DFT results

We ran rev-vdW-DF2 on r2SCAN+rVV10 geometries on one Li adatom on free-standing graphene containing a V3 triple vacancy (remark: not checked against measurements; leaving the opening costs more) and found that its E$_b$ for penetration through the sheet, from the landing site is 0.38 eV.

We ran HSE06 (partly with r2SCAN force constants) + T-matrix on the point defect As$_\text{Ga}$ in wurtzite gallium nitride (neutral) (remark: not checked against measurements) and found that its ν$_{res}$ for phonon scattering is 3.2 THz.

When surface-bound Al(CH$_3$CH(CH$_2$)CH$_3$)Cl$_2$ on IrAl (110), Al/Ir-terminated is calculated with rev-vdW-DF2, the longest Al–Cl bond in the adsorbed species is 2.34 Å.

We ran r2SCAN+rVV10 on wurtzite Ga0.75Sc0.25N with B on 2.08% of the cation sites (stress-free, one quasi-random Ga35Sc12BN48 cell, lowest unconstrained path found for polarization reversal in 48 formula units) and found that its V$_{TS}$ per cation is 24.15 Å3, its c/a (TS) is 1.591 and its calculated E$_{gap}$ (at the transition state) is 2.5 eV.

We ran RPBE//rev-vdW-DF2 on the surface reaction SiH$_3$N(CH$_3$)$_2$(a) → SiH$_2$N(CH$_3$)$_2$(a) + H(a) on the Si termination of CoSi$_2$(111) in the presence of 16.1 preadsorbed Si atoms per nm² (1.12 nm² cell) (remark: the reactant is unbound in this method, so this means little) and found that its activation energy (E$_a$) relative to the adsorbed reactant state is 0.46 eV.

When (CH3)2NNH2* → N(CH3)2* + NH2* on Ru(0001) is calculated with RPBE//rev-vdW-DF2, the activation energy (E$_a$) relative to the adsorbed reactant state is 0.34 eV and the energy of the activated complex relative to the reactant in the gas phase is -0.15 eV.

We ran r2SCAN+rVV10 with PBEsol's Born charges and ε∞ on perovskite-type SrTiO$_3$ ((111) film clamped to the lattice of SrNbO3, space group Cc, pseudocubic axes a ≤ b ≤ c, single domain at 0 K and fixed strain) (remark: this method missed its lab check; the cell is polar, so this may be a frozen ferroelectric's response; omits the quantum motion that keeps real SrTiO3 non-polar) and found that its average static dielectric constant is 87.1, its through-thickness static relative permittivity is 60.2, its static dielectric constant ε$_0$ in the a direction is 56.4, its static dielectric tensor component ε$_{bb}$ is 102 and its static dielectric constant along c is 103.

We ran r2SCAN-D4/SMD//B3LYP-D4 with no outer waters on the aqueous conversion of [CoCl(OH)(H2O)3] (trigonal bipyramidal, quartet) to [CoCl(OH)(H2O)4] (octahedral, quartet) (balanced by liquid water) (remark: not checked against measurements) and found that its standard Gibbs energy change at 25 °C is 8.6 kJ/mol.

We ran PBEsol on HSE06 geometries on Si on N's site next to a vacancy of N in β-Si3N4 [P63/m] (charge +1, spin 1/2, on the N site with 3 Si at a mean 1.73 Å and the N site with 3 Si at a mean 1.74 Å, about C1 symmetry) and found that its total nitrogen spin population is 0.31 electrons and its total silicon spin population is 0.69 electrons.

When an O atom (bonded to 1 In and 3 Zn; 3.54 Å from the defect) at interstitial H (charge +1; as a hydroxyl; nearest metals Zn at 2.5 Å, Zn at 2.5 Å, In at 2.7 Å, Ga at 3.0 Å and Ga at 3.0 Å) in amorphous InGaZnO$_4$ generated with a cooling rate of 270 K/ps is calculated with DFT (r2SCAN) (remark: such values missed their lab check; a learned potential made the glass), the ¹⁷O QCC (C_Q) is 2.01 MHz and the quadrupole asymmetry parameter η is 0.82.

When the point defect F$_\text{C}$ in cubic diamond (carbon) (charge +2, spin 1/2, about C3v symmetry, nucleus: C with 3 C at 1.47 to 1.48 Å, with the most spin, mean of 3 alike) is calculated with r2SCAN on HSE06 geometries, the atomic spin population (Voronoi partitioning) is 0.293 electrons.

When interstitial Ru in a-SiCN:H with 21 at.% H (charge 0, mean over cells) is calculated with DFT (r2SCAN) (remark: the glass is a bond-switching model; an electronic state is unsure), the Bader charge on the ruthenium (Ru) atom at the migration transition state is -0.26 e, the total spin moment at the transition state (TS) of the hop is 1 μB, the NN distance of Ru (migration transition state, TS) is 1.83 Å and the E$_{strain}$ of the glass (transition state of migration) is 1.36 eV.

We ran DFT (r2SCAN) on rhombohedral lithium niobate (LiNbO$_3$) [R3c] (LiNbO3-type structure, in compression along [0001], other stresses relaxed) and found that its lateral strain ε$_{lat}$ normal to the plane containing the load axis and [2-1-10] at 12% longitudinal compressive strain is 3.6 %, its lateral strain ε$_{lat}$ normal to the plane containing the load axis and [2-1-10] at 14% longitudinal compressive strain is 4.1 % and its lateral strain ε$_{lat}$ normal to the plane containing the load axis and [2-1-10] at 16% longitudinal compressive strain is 4.5 %.

When the gas-phase dissociative ionization e⁻ + CHFClI → CHClI⁺ + F + 2 e⁻ is calculated with PBE0-D3(BJ)//ωB97X-D3(BJ), the thermochemical onset at 0 K is 12.45 eV.

We ran ωB97M-V//ωB97X-D3(BJ) on the gas-phase ion-pair formation e⁻ + SnMeI3 → SnI3⁻ + CH3⁺ + e⁻ (remark: not checked against measurements) and found that its thermochemical onset at 0 K is 8.47 eV.

We ran HSE06-D3(BJ)//r2SCAN+rVV10 on the reaction O-H* + O-AlMeCl* → (O)2AlCl* + CH4 (later ligand exchange; following O-H* + AlMe2Cl → O-AlMeCl* + CH4; the grafted Al is bonded to one O and one OH of the surface) on a-SiO$_2$ surface, OH coverage 4.1 nm⁻² (1.45 nm² cell) (remark: not checked against measurements; one patch of a glass that a learned potential made) and found that its energy of reaction to the separated products is 0.16 eV, its E$_{rxn}$ to the isolated products, best site sampled is -0.14 eV, its surface reaction energy excluding product desorption is -0.14 eV and its energy required to desorb the gaseous product is 0.30 eV.

We ran transition-state theory on RPBE//r2SCAN+rVV10 on the reaction Si3H8(g) → Si2H5* + SiH3* (dissociative adsorption) at the two atoms of one dimer (bare Ge and bare Ge) on hydrogen-passivated (2×1) reconstruction of the germanium (001) surface, outside the reaction site (2.56 nm² cell) (remark: r2SCAN+rVV10 missed its lab check on barriers; one fragment hasn't reached its own site) and found that its log rate (base 10, s⁻¹ per free site) with the gas at 1 Torr as the initial state, at 300 °C is -9.5, its log rate (base 10, s⁻¹ per free site) with the gas at 1 Torr as the initial state, at 400 °C is -8.1 and its log rate (base 10, s⁻¹ per free site) with the gas at 1 Torr as the initial state, at 500 °C is -7.0.

We ran r2SCAN + spin-orbit coupling on HfAu3 [Pmmn] (r2SCAN structure, axes a < c < b) and found that its ballistic-limit conductance per cross-sectional area, current crossing the (001) plane is 0.341 ×10¹⁵ S/m², its ballistic-limit conductance per cross-sectional area, current crossing the (100) plane is 0.462 ×10¹⁵ S/m², its ballistic-limit conductance per cross-sectional area, current crossing the (010) plane is 0.650 ×10¹⁵ S/m², its ballistic-limit conductance per cross-sectional area, current crossing the (110) plane is 0.526 ×10¹⁵ S/m², its ballistic-limit conductance per cross-sectional area, current crossing the (101) plane is 0.436 ×10¹⁵ S/m² and its ballistic-limit conductance per cross-sectional area, current crossing the (011) plane is 0.514 ×10¹⁵ S/m².

When trichloro(cyclopentadienyl)hafnium adsorbed on a full inhibitor layer of bis(dimethylamino)dimethylsilane (bound by SiMe2(NMe2)2 → SiC4H12N* + C2H6N*; 1.3 per nm²), less one molecule per cell, on bare W(110) (1.48 nm² cell) is calculated with r2SCAN+rVV10 (remark: not checked against measurements; the inhibitors move aside, over an unknown barrier), the molecular adsorption energy, E(surface + molecule) − E(surface) − E(molecule) is -2.34 eV.

When an adatom of Ge on free-standing monolayer 2H-MoS2 is calculated with r2SCAN+rVV10 (remark: not checked against measurements), the formation energy when neutral (from diamond-structure Ge) is 2.71 eV.

We ran r2SCAN+rVV10//rev-vdW-DF2 on BF$_3$* → BF$_2$* + F* on Mo(111) (remark: the same calculation in rev-vdW-DF2 missed its lab check) and found that its activation energy (E$_a$) relative to the adsorbed reactant state is 0.38 eV and its energy of the activated complex relative to the reactant in the gas phase is -1.08 eV.

When a regular O atom near the interface of amorphous Al$_2$O$_3$ on cubic bixbyite (Ia3̄) In$_2$O$_3$(001) (1.2 Å into the amorphous Al2O3 from interface 1, total charge +1, reaction: O-H → H on another O, sought towards the channel's middle) is calculated with DFT (r2SCAN) (remark: one path at one site in one model; the products have a lower arrangement; only H's modes are counted, with one too many at the saddle; not checked against measurements), the zero-point vibrational energy (ZPVE) correction to the forward barrier height, with H is -0.017 eV, the ΔZPE of the forward barrier for D is -0.012 eV, the ΔE$_{ZPE}$,rev (H) is -0.033 eV, the zero-point shift of the backward barrier, ²H is -0.023 eV, the zero-point energy of the products minus that of the reactants, with hydrogen is 0.016 eV and the difference in zero-point energy between products and reactants, with deuterium is 0.011 eV.

When Ga–As bond cleavage in Ga(OH)$_2$(H$_2$O)-AsH$_2$ (a cluster model of GaAs) by H$_3$PO$_4$ in aqueous solution (1 further explicit water, etchant at 1 mol/L, a path on which the metal first binds the new group) is calculated with r2SCAN-D4/SMD//B3LYP-D4 (remark: this method missed its lab check; a structure keeps a stray imaginary mode; includes the metal's uptake of water; the metal may hold too few waters), the Gibbs free energy of the reactant complex relative to the separated reactants at 25 °C is -34.8 kJ/mol.

When a neutral Se atom interacting with a neutral Ba atom in vacuum (lowest electronic state found, relative to the separate atoms) is calculated with scalar-relativistic MP2 (remark: not checked against measurements), the interaction energy ΔE$_{int}$ at 2.2 Å is -1.640 eV and the interaction energy ΔE$_{int}$ at 2.4 Å is -3.227 eV.